Simulation summary

DFT-r2SCAN run on chalcopyrite AgAlSe2 [I-42d] finished: crystallographic density D_x = 4.95 g/cc, formation energy ΔE_cp relative to the most competing phases = -50 meV/atom, cohesive energy (E_coh) = 3.62 eV atom⁻¹; vs lab value: density = 5.07 g/cm³ (chalcopyrite, X-ray)
DFT-r2SCAN run on Y3InO6 [Ia-3, cubic] finished: K_0 = 151 GPa
HSE06, as a correction to r2SCAN+rVV10 run on MgIn2Te2Se2 [P-3m1], (0001) surface finished: ionization energy I from DFT-HSE06 = 5.73 eV, HSE06 electron affinity of the most stable surface = 3.63 eV
DFT-r2SCAN run on TiMo2B2 (201) surface [P4/mbm, tetragonal] finished: E_surf = 3.03 J/m²